Relaxed structures from a DFT study of N on O's site near the interface of amorphous Al2O3 on amorphous InGa3Zn2O8

They can include metastable forms and reference structures, such as a clean host or a free molecule. Learned potentials proposed many of the starting structures, and made any amorphous part.

A periodic cell (Al104Ga60In20NO315Zn40, charge -1), relaxed in HSE06:
540
Lattice="11 11 0 -11 11 0 0 0 25.3497" pbc="T T T"
Ga -2.632 3.938 0.222
O -3.14 9.355 0.225
O 7.861 9.355 0.224
Ga -2.628 14.934 0.215
O 0.276 9.896 0.27
O 0.273 20.898 0.277
In 2.532 3.898 0.394
In 2.531 14.89 0.388
O -5.382 7.188 0.727
O 5.62 7.193 0.724
Zn -3.472 11.3 0.691
Zn 7.517 11.295 0.692
Zn -7.415 11.683 0.666
Zn 3.587 11.682 0.667
Ga -1.421 9.08 0.921
Ga -5.456 16.242 0.943
Ga 5.537 16.235 0.944
Ga -1.422 20.079 0.924
Ga 3.439 7.333 0.982
Ga 3.428 18.326 0.982
O -2.059 5.491 1.149
O 3.686 5.466 1.115
O -2.061 16.488 1.147
O 3.681 16.46 1.114
In -0.029 6.189 1.232
O 1.509 7.713 1.173
O -5.214 14.184 1.195
O 5.778 14.178 1.192
In -0.032 17.185 1.229
O 1.504 18.712 1.175
O -2.025 2.86 1.6
O -2.018 13.856 1.593
Zn -0.067 13.882 1.648
O 0.332 0.993 1.73
Zn -0.075 2.881 1.651
O -7.727 10.128 1.746
O 3.276 10.129 1.749
O 0.335 11.992 1.727
O -8.036 13.307 1.668
O 2.963 13.306 1.671
Zn -9.567 9.688 1.886
Zn 1.434 9.694 1.882
O -2.024 10.538 2.138
O 8.971 10.534 2.144
O 6.274 11.349 2.194
O -4.719 11.354 2.189
O 0.729 4.486 2.339
O -1.129 7.797 2.325
O -1.129 18.794 2.326
O 0.722 15.488 2.352
Ga -4.955 13.098 2.612
Ga 6.038 13.095 2.613
O -7.08 7.818 2.747
O -5.021 5.507 2.783
Zn -2.698 6.41 2.778
O 3.923 7.82 2.753
O -5.019 16.514 2.785
Zn -2.704 17.408 2.772
O -3.756 7.998 3.109
O 7.244 7.996 3.124
Ga -0.718 11.388 3.126
Ga 10.281 11.383 3.126
Zn -2.323 3.663 3.286
Ga -5.395 7.288 3.3
Ga 5.604 7.291 3.32
Zn -2.311 14.663 3.278
Ga -7.157 9.887 3.456
Ga 3.84 9.885 3.462
In -3.716 10.007 3.467
In 7.279 10.005 3.476
Ga -8.177 13.026 3.452
Ga 2.819 13.026 3.455
O 0.369 9.845 3.587
O 0.368 20.841 3.59
O 0.945 6.74 3.891
O -3.722 13.441 3.941
O 7.271 13.435 3.942
O -6.348 13.543 3.854
O 4.647 13.542 3.858
Zn -6.231 15.579 3.908
Zn 4.769 15.578 3.912
O 0.952 17.74 3.901
Ga -0.295 8.088 3.958
Ga -0.295 19.082 3.962
Ga 1.255 4.828 4.071
O -8.141 11.366 4.136
O 2.858 11.366 4.141
Ga 1.255 15.83 4.083
O -1.009 1.829 4.28
O -2.322 5.23 4.313
Zn 2.799 7.142 4.303
O -1 12.833 4.285
O -2.314 16.23 4.304
Zn 2.807 18.144 4.304
O -5.585 9.766 4.381
O 5.409 9.753 4.391
O 1.752 2.963 4.566
O 1.755 13.965 4.575
O 3.094 5.213 4.654
O 3.098 16.214 4.668
O -2.388 10.671 4.949
O -8.042 8.929 5.016
O 2.946 8.927 5.018
O 8.609 10.665 4.961
O -5.878 7.225 5.132
O 5.114 7.215 5.149
Zn -9.407 10.342 5.117
Zn 1.587 10.348 5.121
Ga -2.701 12.513 5.217
Ga 8.294 12.507 5.218
O -0.99 8.02 5.625
Ga -5.524 13.453 5.562
Ga 5.472 13.453 5.566
O -5.101 15.261 5.622
O 5.897 15.259 5.624
O -0.978 19.018 5.633
O 0.509 4.701 5.808
O 0.52 15.701 5.828
Zn -0.313 2.911 5.856
Zn -0.301 13.908 5.875
Ga 4.599 8.847 5.974
Ga -6.38 8.861 5.961
O -4.361 12.162 6.13
O 6.63 12.152 6.122
In -3.204 4.973 6.223
In -3.198 15.971 6.207
Zn 4.793 5.858 6.426
Zn 4.8 16.874 6.409
O -2.254 2.845 6.501
In 2.423 3.865 6.513
O -2.249 13.853 6.5
In 2.433 14.864 6.526
Zn -0.263 6.34 6.58
Zn -0.255 17.341 6.603
In -1.893 9.572 6.703
In 9.1 9.56 6.712
O 0.556 10.303 6.696
O -6.963 13.449 6.729
O 4.042 13.447 6.744
O 0.587 21.291 6.706
O -6.453 10.448 6.987
O 4.529 10.437 6.993
O -3.913 9.176 7.231
O 7.079 9.167 7.238
O 0.942 2.473 7.432
Ga -4.687 10.823 7.409
Ga 6.298 10.812 7.391
O -1.812 5.712 7.471
O 1.315 7.082 7.455
O 0.959 13.473 7.457
O -1.823 16.718 7.467
O 1.33 18.066 7.495
O -4.698 6.03 7.646
O 3.59 5.099 7.726
O 3.627 16.095 7.731
O -4.708 17.005 7.666
O 4.208 8.046 7.792
O -6.775 8.056 7.774
Ga 0.843 8.764 7.786
Zn -9.518 11.604 7.781
Zn 1.482 11.591 7.798
Ga 0.86 19.758 7.799
O -2.15 11.256 8.083
O 8.849 11.251 8.096
Ga -6.564 12.922 8.436
O -0.898 8.852 8.483
Ga 4.44 12.93 8.456
In -2.959 13.218 8.492
In 8.032 13.212 8.493
O -0.89 19.835 8.461
Zn 2.844 6.697 8.702
Ga -7.135 9.792 8.66
Ga 3.855 9.787 8.673
O -4.881 12.181 8.712
O 6.118 12.166 8.705
Zn 2.885 17.71 8.715
In -4.827 7.837 8.784
In 6.162 7.817 8.796
O -8.952 9.513 8.933
O 2.024 9.561 8.895
O -7.855 11.735 8.873
O 3.153 11.746 8.901
Ga 5.437 15.844 8.932
O -3.887 3.998 9.025
Ga -5.545 15.832 8.967
O -3.874 14.991 9.082
Ga 0.351 2.745 9.2
Zn -2.224 5.133 9.246
Ga 0.374 13.754 9.231
Zn -2.214 16.133 9.249
O -1.364 3.217 9.539
O -1.35 14.219 9.525
O -5.516 9.731 9.627
O 5.478 9.703 9.628
O -6.529 14.306 9.633
O 0.261 0.876 9.68
O 0.256 11.879 9.702
O 4.489 14.309 9.657
O 1.57 3.966 9.815
Ga -1.407 10.936 9.786
Ga 9.594 10.96 9.802
O 1.618 14.972 9.836
Ga -1.502 7.908 9.937
Ga -1.504 18.918 9.924
O -6.157 6.306 9.954
O 4.855 6.283 9.989
O -3.223 7.312 9.965
O -3.215 18.297 9.963
O -0.902 17.251 10.336
O -0.948 6.232 10.387
Zn -9.059 11.046 10.376
Zn 1.934 11.077 10.389
O 2.041 6.95 10.592
Zn 6.298 11.244 10.577
Zn -4.727 11.288 10.622
O -2.779 12.011 10.556
O 8.217 12.025 10.572
O 2.14 17.925 10.678
Ga 3.044 3.351 10.787
Ga 3.081 14.357 10.835
O -1.216 9.48 10.995
O -1.186 20.487 10.976
In 0.737 5.408 11.214
In 0.747 16.427 11.192
O 2.978 9.803 11.338
O -8.011 9.808 11.378
O -8.573 12.755 11.487
O 2.449 12.768 11.541
In -1.835 2.618 11.69
Zn -3.167 6.312 11.745
In -1.854 13.577 11.676
Ga 4.454 6.316 11.803
Zn -3.15 17.311 11.758
Ga 4.412 17.375 11.761
Ga 2.196 8.275 11.888
O 3.435 4.681 12.002
O 0.013 14.525 11.984
Ga 2.2 19.296 11.961
O -0.017 3.577 12.077
O -2.829 4.448 12.135
O 5.332 12.01 12.084
O -5.678 12.104 12.116
O -2.705 15.472 12.136
O 3.555 15.668 12.053
O -4.937 6.903 12.397
O 6.089 6.88 12.427
Zn 3.704 11.121 12.554
Zn -7.29 11.169 12.563
O -0.691 1.09 12.798
Ga 1.083 1.558 12.792
Ga 1.102 12.559 12.844
Ga -1.14 20.109 12.836
Ga -1.153 9.098 12.853
O -0.685 12.108 12.853
O -2.504 18.875 12.91
O 3.49 7.458 12.962
O -2.51 7.841 12.958
O 0.63 8.342 12.994
O 3.502 18.464 13.009
O 0.62 19.312 13.036
O 0.682 5.669 13.315
O 0.579 16.649 13.308
Ga 6.206 12.836 13.437
Ga -4.277 8.231 13.533
O -9.023 11.082 13.514
O 1.996 11.076 13.531
Ga -4.887 13.098 13.451
Ga 6.76 8.214 13.578
O -2.992 13.129 13.572
O 8.047 13.101 13.615
Zn 3.964 4.029 13.725
O 6.004 14.646 13.702
Al 0.076 15.036 13.705
Al -3.171 4.09 13.832
O -4.457 10.015 13.756
O 6.563 10.011 13.793
N -5.065 14.921 13.818
Al -3.099 15.104 13.825
Zn 4.138 15.143 13.785
Al 0.16 4.085 13.854
O 1.408 2.826 14.024
O 1.32 13.856 14.093
Al 0.729 7.091 14.291
Al 0.646 18.042 14.339
O -1.287 10.037 14.428
O 9.727 10.052 14.401
O -1.465 4.035 14.584
Ga -1.562 11.972 14.586
Ga 9.46 11.963 14.564
O -1.414 14.931 14.604
O -3.494 5.609 14.794
Al -7.269 7.493 14.85
Al 3.771 7.475 14.816
O -3.348 16.632 14.788
O 4.098 5.676 14.952
O 5.766 7.479 15.049
O 4.22 16.708 15.039
O -5.212 7.611 15.097
O -7.638 9.302 15.087
O 3.396 9.287 15.092
Al -8.993 10.485 15.145
O 5.557 12.336 15.142
O -5.492 12.386 15.122
Al -5.126 16.415 15.095
Al 2.041 10.47 15.161
O 2.091 6.87 15.324
O -0.664 7.297 15.315
Al 6.52 10.802 15.337
Al -4.526 10.876 15.261
O 2.083 17.767 15.272
O -0.71 18.303 15.405
O 3.342 14.423 15.509
O 3.275 3.427 15.574
Al -5.105 5.798 15.637
Al -2.218 6.505 15.73
O -0.423 1.926 15.848
Al 1.534 2.535 15.815
O 0.824 4.312 15.861
Al 2.538 5.159 15.86
Al -1.027 9.007 15.922
O -2.935 11.409 15.884
O 8.107 11.376 15.908
O -0.425 12.884 15.926
Al 1.482 13.506 15.866
Al 2.584 16.115 15.898
Al -2.317 17.561 15.934
Al -1.068 20.033 15.914
O 0.7 9.661 16.039
O 2.336 11.957 16.047
O 0.676 20.68 16.038
O -2.702 8.231 16.09
O 8.232 8.336 16.063
O -8.688 11.957 16.052
O 0.911 15.27 16.139
Al 4.843 13.691 16.169
Al -6.163 13.751 16.168
Al -1.12 3.584 16.369
Al -1.123 14.559 16.411
O -5.231 9.827 16.483
O 5.76 9.757 16.497
O 5.87 15.128 16.488
O -5.172 15.201 16.532
Al 6.537 8.115 16.723
Al -4.378 8.24 16.717
Al -6.897 9.384 16.711
Al 4.098 9.351 16.733
O -1.948 5.195 16.927
O -2.823 2.879 16.952
O 4.163 7.649 17.047
O -6.904 7.668 16.987
O -2.857 13.909 16.954
O -1.868 16.16 16.969
O -4.25 6.388 17.172
O -3.981 17.396 17.177
Al -3.622 15.506 17.347
Al -3.607 4.424 17.356
Al -2.955 12.243 17.459
Al 8.064 12.216 17.466
O 2.634 5.317 17.608
O -8.045 10.207 17.641
O 2.946 10.196 17.637
O 2.729 16.317 17.634
O 4.408 12.944 17.665
O -6.6 12.964 17.658
O 1.63 2.585 17.771
Al 1.194 9.619 17.772
O 1.649 13.518 17.815
Al 1.192 20.636 17.765
Al -8.223 12.041 17.903
Al 2.781 12.024 17.919
Al 2.96 6.979 18.144
O -0.72 9.116 18.119
Al 2.956 17.993 18.149
O -0.709 20.132 18.136
O -0.583 3.487 18.192
O 1.496 7.96 18.24
O -0.581 14.452 18.233
Al 1.269 15.34 18.233
O 1.497 18.973 18.227
Al 1.277 4.349 18.349
O -4.37 11.631 18.328
O 6.634 11.615 18.314
O -4.081 8.556 18.446
Al 0.026 1.821 18.532
O 6.895 8.533 18.455
O -1.557 11.82 18.474
O 9.462 11.833 18.482
O 0.207 5.741 18.606
O -10.007 11.229 18.584
O 0.972 11.19 18.606
Al 0.024 12.797 18.551
O 0.24 16.739 18.615
Al -3.663 6.856 18.914
Al -1.423 16.056 18.945
Al -3.614 17.866 18.936
Al -1.45 5.074 18.951
Al -0.157 7.449 18.956
Al -0.136 18.447 18.958
O -3.397 4.787 19.076
O -1.919 6.878 19.081
O -3.379 15.777 19.099
O -1.877 17.88 19.103
Al -5.767 12.572 19.199
Al 5.24 12.554 19.209
Al -1.45 10.26 19.339
Al 9.558 10.263 19.344
Al -4.528 10.085 19.369
Al 6.474 10.06 19.357
O -6.173 9.369 19.661
O 4.819 9.366 19.661
O -7.501 11.948 19.66
O 3.509 11.927 19.664
O 3.565 6.798 19.773
O 3.565 17.823 19.778
O 1.98 15.244 20.032
O 1.979 4.256 20.072
O -4.938 6.454 20.086
O 6.075 6.452 20.079
O -4.951 13.925 20.133
O 6.06 13.922 20.125
O 0.574 1.914 20.247
O -2.949 10.068 20.217
O 8.057 10.064 20.208
O 0.565 12.882 20.27
Al 1.068 11.142 20.486
Al -9.918 11.165 20.472
Al -4.727 15.713 20.496
Al 6.241 15.712 20.513
Al -5.998 7.843 20.639
Al 5.013 7.835 20.624
O 2.194 9.741 20.603
O -8.8 9.759 20.597
O -5.183 11.48 20.62
O 5.835 11.476 20.618
O -1.132 4.709 20.677
O 0.275 7.504 20.678
Al -7.124 10.488 20.668
Al 3.867 10.469 20.674
O -1.118 15.709 20.681
O 0.29 18.521 20.68
Al 3.041 5.502 20.819
O -0.483 10.326 20.782
Al 3.027 16.49 20.781
O -0.47 21.354 20.777
Al 1.403 3.043 21.245
Al 1.404 14.05 21.213
O 4.465 4.614 21.396
O 4.459 15.608 21.379
Al 0.132 5.834 21.522
Al 1.82 8.147 21.53
Al -4.339 12.838 21.47
Al 6.668 12.834 21.47
Al 0.142 16.837 21.512
Al 1.828 19.155 21.526
O -4.662 8.58 21.632
O 6.342 8.583 21.622
O 1.889 6.251 21.918
O -7.317 8.209 21.887
O 3.685 8.191 21.878
Al -3.303 9.568 21.882
Al 7.701 9.571 21.875
O 1.9 17.249 21.902
O -3.729 4.884 22.03
O -2.663 13.347 21.976
O 8.341 13.351 21.98
O -3.719 15.884 22.03
Al -2.04 4.224 22.147
Al -2.034 15.22 22.139
O 2.774 13.444 22.236
O -9.9 11.415 22.271
O 1.096 11.38 22.285
O -8.222 13.455 22.253
O 0.5 3.985 22.391
O 0.521 14.984 22.386
O -6.99 10.941 22.478
O 4.008 10.934 22.476
Al -0.289 10.168 22.592
Al 4.219 14.386 22.639
Al -0.279 21.184 22.583
O -1.818 9.054 22.718
Al -6.771 14.393 22.651
O -1.809 20.062 22.708
O -1.126 6.037 22.765
O 7.202 11.092 22.849
O -5.287 13.453 22.845
O 5.71 13.453 22.837
O -1.107 17.045 22.765
O -3.801 11.089 22.852
O 0.899 8.815 23.036
Al -8.427 11.827 23.036
Al 2.569 11.824 23.032
O 0.909 19.837 23.036
Al -4.349 5.771 23.439
Al -4.342 16.771 23.435
O -5.916 6.402 23.451
O 5.092 6.405 23.457
Al -1.672 7.474 23.543
Al -6.707 7.922 23.482
Al 4.297 7.922 23.477
Al -5.531 10.809 23.514
Al 5.47 10.809 23.508
Al -2.481 12.349 23.454
Al 8.521 12.35 23.458
Al -1.664 18.48 23.534
O -1.679 3.788 23.945
O -0.977 11.473 23.872
O 10.029 11.478 23.869
O -1.672 14.787 23.936
O -3.34 7.108 24.036
O -3.333 18.112 24.028
Al 0.087 3.974 24.063
O 5.461 9.153 24.144
Al 0.094 14.976 24.052
O -5.544 9.153 24.152
O -6.887 14.483 24.412
O 4.108 14.478 24.402
O 2.967 8.031 24.635
O 2.961 19.027 24.638
O -8.85 11.558 24.689
O 2.154 11.563 24.689
O -4.306 4.585 24.828
Al 1.13 8.39 24.776
Al -5.231 13.591 24.762
Al 5.766 13.589 24.757
O -4.301 15.589 24.827
Al 1.126 19.396 24.775
O -5.825 11.862 24.9
O 5.175 11.86 24.896
O -3.415 12.906 24.861
O 7.583 12.902 24.862
O 0.971 5.152 25.01
O -0.661 7.705 24.987
Al 6.652 8.187 25.047
O 0.971 16.149 25.013
O -0.66 18.709 24.985
O 0.559 2.598 25.064
Al -4.351 8.187 25.054
O 0.561 13.599 25.06
Al 0.439 0.754 25.213
Al 0.439 11.755 25.208
